We ran AM05 on monoclinic In<sub>5</sub>AlP<sub>6</sub> (Cm, No. 8) (remark: doubtful: it includes the strain energy of another functional's geometry) and found that its heat of formation is -0.26 eV per atom.
When cubic NaSrNbBiO<sub>6</sub> (F-43m, No. 216) is calculated with r2SCAN meta-GGA, the heat of formation is -2.29 eV per atom.
As measured, TlBr (Pm-3m) has a formation enthalpy of -0.891 eV/atom (298 K). When cubic TlBr (Pm-3m, No. 221) is calculated with PET-MAD-S 1.6 (machine-learned potential), the heat of formation is -1.09 eV per atom.
We ran PET-OMat-S (machine-learned potential) on monoclinic CaTiMn<sub>4</sub>Si<sub>4</sub> (C2/m, No. 12) and found that its heat of formation is -0.43 eV per atom.
When tetragonal BaCaMn<sub>2</sub>Bi<sub>4</sub> (P4mm, No. 99) is calculated with r2SCAN meta-GGA (remark: not the ground state; doubtful: it includes the strain energy of another functional's geometry), the heat of formation is -0.46 eV per atom.
We ran LAK on HfTi3Si8 (C222) (remark: doubtful: it includes the strain energy of another functional's geometry) and found that its heat of formation is -0.38 eV per atom.
When tetragonal TaNb<sub>2</sub>Ru<sub>9</sub> (P4/mmm, No. 123) is calculated with PET-MAD-S 1.6 (machine-learned potential), the heat of formation is -0.16 eV per atom.
When monoclinic SbGa<sub>3</sub>P<sub>3</sub>As (Cm, No. 8) is calculated with DFT (PBE), the heat of formation is -0.12 eV per atom.